Computed values

According to r²SCAN+rVV10, triclinic F$_{10}$SbTa in P$\bar{1}$, No. 2 has a rms displacement at 298 K (Ta, a) of 0.109 Å, a rms displacement at 298 K (Ta, b) of 0.113 Å, a rms displacement at 298 K (Ta, c) of 0.121 Å, a rms displacement at 298 K (Sb, a) of 0.111 Å, a rms displacement at 298 K (Sb, b) of 0.108 Å and a rms displacement at 298 K (Sb, c) of 0.117 Å. At the r²SCAN level, α-dysprosium sesquisulfide shows a rms displacement at 298 K (Dy, a) of 0.085 Å, a rms displacement at 298 K (Dy, b) of 0.072 Å, a rms displacement at 298 K (Dy, c) of 0.084 Å, a rms displacement at 298 K (S, a) of 0.083 Å, a rms displacement at 298 K (S, b) of 0.081 Å and a rms displacement at 298 K (S, c) of 0.082 Å. According to r²SCAN, TaNi3 in Pmmn has a rms displacement at 298 K (Ta, a) of 0.059 Å, a rms displacement at 298 K (Ta, b) of 0.058 Å, a rms displacement at 298 K (Ta, c) of 0.058 Å, a rms displacement at 298 K (Ni, a) of 0.067 Å, a rms displacement at 298 K (Ni, b) of 0.065 Å and a rms displacement at 298 K (Ni, c) of 0.066 Å. According to r²SCAN, trigonal AgAsO$_6$Se in P312, No. 149 has a rms displacement at 298 K (Ag, c) of 0.096 Å, a rms displacement at 298 K (Ag, perpendicular to c) of 0.134 Å, a rms displacement at 298 K (As, c) of 0.095 Å, a rms displacement at 298 K (As, perpendicular to c) of 0.064 Å, a rms displacement at 298 K (Se, c) of 0.091 Å and a rms displacement at 298 K (Se, perpendicular to c) of 0.063 Å. According to r²SCAN+U, orthorhombic FeO$_6$Y$_3$ in Cmc2$_1$, No. 36 has a rms displacement at 298 K (O, a) of 0.080 Å, a rms displacement at 298 K (O, b) of 0.078 Å and a rms displacement at 298 K (O, c) of 0.075 Å. According to r²SCAN, triclinic CuO$_8$S$_2$Sr in P$\bar{1}$, No. 2 has a rms displacement at 298 K (S, a) of 0.077 Å, a rms displacement at 298 K (S, b) of 0.082 Å, a rms displacement at 298 K (S, c) of 0.090 Å, a rms displacement at 298 K (O, a) of 0.101 Å, a rms displacement at 298 K (O, b) of 0.106 Å and a rms displacement at 298 K (O, c) of 0.116 Å. According to r²SCAN+rVV10, Ga2TeSe2 in Cc has a rms displacement at 298 K (Ga, a) of 0.113 Å, a rms displacement at 298 K (Ga, b) of 0.114 Å, a rms displacement at 298 K (Ga, c) of 0.111 Å, a rms displacement at 298 K (Te, a) of 0.113 Å, a rms displacement at 298 K (Te, b) of 0.107 Å and a rms displacement at 298 K (Te, c) of 0.102 Å. At the r²SCAN+rVV10 level, monoclinic Ba$_6$SSe$_3$Te$_2$ in C2/m, No. 12 shows a rms displacement at 298 K (Ba, a) of 0.109 Å, a rms displacement at 298 K (Ba, b) of 0.107 Å, a rms displacement at 298 K (Ba, c) of 0.107 Å, a rms displacement at 298 K (Te, a) of 0.107 Å, a rms displacement at 298 K (Te, b) of 0.106 Å and a rms displacement at 298 K (Te, c) of 0.103 Å. According to r²SCAN, La7Rh3 in P63mc has a rms displacement at 298 K (La, c) of 0.128 Å, a rms displacement at 298 K (La, perpendicular to c) of 0.129 Å, a rms displacement at 298 K (Rh, c) of 0.159 Å and a rms displacement at 298 K (Rh, perpendicular to c) of 0.144 Å. At the r²SCAN+rVV10 level, orthorhombic BaCaMnTe$_3$ in Pnma, No. 62 shows a rms displacement at 298 K (Ba, a) of 0.116 Å, a rms displacement at 298 K (Ba, b) of 0.120 Å, a rms displacement at 298 K (Ba, c) of 0.122 Å, a rms displacement at 298 K (Ca, a) of 0.139 Å, a rms displacement at 298 K (Ca, b) of 0.134 Å and a rms displacement at 298 K (Ca, c) of 0.145 Å. At the r²SCAN level, hexagonal Co$_3$Ga$_2$Sm in P6/mmm, No. 191 shows a rms displacement at 298 K (Sm, c) of 0.099 Å, a rms displacement at 298 K (Sm, perpendicular to c) of 0.078 Å, a rms displacement at 298 K (Co, c) of 0.071 Å, a rms displacement at 298 K (Co, perpendicular to c) of 0.084 Å, a rms displacement at 298 K (Ga, c) of 0.075 Å and a rms displacement at 298 K (Ga, perpendicular to c) of 0.086 Å. At the r²SCAN+rVV10 level, trigonal CoTaTe$_2$ in P3m1, No. 156 shows a rms displacement at 298 K (Co, c) of 0.085 Å, a rms displacement at 298 K (Co, perpendicular to c) of 0.071 Å, a rms displacement at 298 K (Ta, c) of 0.088 Å, a rms displacement at 298 K (Ta, perpendicular to c) of 0.066 Å, a rms displacement at 298 K (Te, c) of 0.085 Å and a rms displacement at 298 K (Te, perpendicular to c) of 0.081 Å.